Ni3RuAl4 (space group P4/mmm) was studied in DFT (r2SCAN), where its distance between the nearest nickel and aluminum atoms equals 2.48 Å and its distance between the nearest ruthenium and aluminum atoms equals 2.53 Å.